Q: What does r2SCAN+rVV10 give for the band of the umbrella of CH3 bonded to Si (2 modes per cell) at the reacting site after the step O-H* + O-SiMe2(NMe2)* → (O)2SiMe2* + HNMe2 (earlier: SiMe2(NMe2)2 binds at O-H and loses NMe2 as HNMe2) on amorphous SiO2 slab bearing 4.1 OH per square nanometer of surface (computational cell 1.5 nm² in area) (remark: not checked against measurements; one small patch, and a learned potential made the glass; the product may have lower forms)?
A: The infrared intensity (per cell, field normal to the surface) is 33 km/mol.

Task: estimate the DFT (PBEsol) result for the band of the symmetric C-H stretch of CH3 bonded to Si (3 modes per cell) at the reacting site after the step Si-H* + SiMe3(NMe2) → Si-SiMe3* + HNMe2 on Si(100)-(2×1):H with one H bonded to each Si of every dimer (computational cell 1.2 nm² in area) (remark: not checked against measurements; the product may have lower forms).
Answer: infrared intensity (per cell, field normal to the surface) 5.1 km/mol